CaAu2Zn3 (space group P6/mmm), (11-21) surface by r²SCAN → surface energy 1.00 J/m2
defect chalcopyrite HgIn2Te4 (space group I-4), (110) surface by r²SCAN → surface energy 0.34 J/m2
A15 Nb3Bi (100) surface by r²SCAN → surface energy 1.87 J/m2
Tb2Mg3Ni2 (space group Cmmm), (061) surface, no spin by r²SCAN → surface energy 1.04 J/m2
Hg3SeS2 (33-1) surface (space group Cc) by r²SCAN → surface energy 0.23 J/m2
E-phase TiNiSi (013) surface, NM calculation by r²SCAN → surface energy 2.47 J/m2
ErCu3S3 (0001) surface (space group R-3) by r²SCAN → surface energy 0.43 J/m2
ScPd (111) surface (space group Pm-3m) by r²SCAN → surface energy 1.46 J/m2
La3Au3Bi4 (310) surface (space group I-43d) by r²SCAN (remark: may be polar) → surface energy 0.86 J/m2
Cs2WO4 (201) surface (space group Pnma) by r²SCAN+rVV10 → surface energy 0.37 J/m2
SrAl2As2O7 (0001) surface (space group R-3c), a different cut by r²SCAN (remark: may be polar) → surface energy 1.97 J/m2
Fe13Ge2 (20-1) surface (space group C2/m) by r²SCAN → surface energy 2.10 J/m2
orthorhombic Ca2Si (102) surface by r²SCAN → surface energy 0.84 J/m2
Y3BiO7 (space group Cmcm), (001) surface by r²SCAN → surface energy 1.12 J/m2
sulvanite-type Cu3TaTe4 (311) surface by r²SCAN (remark: may be polar) → surface energy 0.55 J/m2
VFe4Co (103) surface (space group P4/mmm) by r²SCAN → surface energy 2.61 J/m2
ZnGa4As4S (11-23) surface (space group R3m) by r²SCAN (remark: may be polar) → surface energy 0.84 J/m2
Pd3B (001) surface (space group Pnma) by r²SCAN → surface energy 1.48 J/m2
PbGeS2 (21-34) surface (space group R3m) by r²SCAN+rVV10 → surface energy 0.34 J/m2
Zr2NiSi (11-2) surface (space group P21/m), NM calculation by r²SCAN → surface energy 1.74 J/m2
ScB3O6 (010) surface (space group Ibam) by r²SCAN → surface energy 0.54 J/m2
HfNi4As2 (110) surface (space group P42/mnm), NM calculation by r²SCAN → surface energy 1.54 J/m2
Nb8Os (210) surface (space group I4/mmm) by r²SCAN → surface energy 2.66 J/m2
PdCu5Al2 (111) surface (space group P4/mmm) by r²SCAN → surface energy 1.53 J/m2
Mg2Zn3Se5 (22-3) surface (space group C2) by r²SCAN → surface energy 0.47 J/m2
Sr5Bi2O2 (100) surface (space group Ima2) by r²SCAN → surface energy 0.53 J/m2
CdSe (10-10) surface (space group P3221) by r²SCAN+rVV10 (remark: perhaps lowered by a distortion) → surface energy 0.48 J/m2
Sr5Ti2N6 (11-2) surface (space group C2/c) by r²SCAN+rVV10 → surface energy 1.06 J/m2
NaCa2LaF8 (111) surface (space group I4/mmm) by r²SCAN → surface energy 0.58 J/m2
Pt2In (116) surface (space group I41/amd) by r²SCAN → surface energy 1.22 J/m2
Mn3WO6 (11-20) surface (space group R-3) by r²SCAN+U → surface energy 0.90 J/m2
Au2HfIn (111) surface (space group Fm-3m) by r²SCAN → surface energy 0.94 J/m2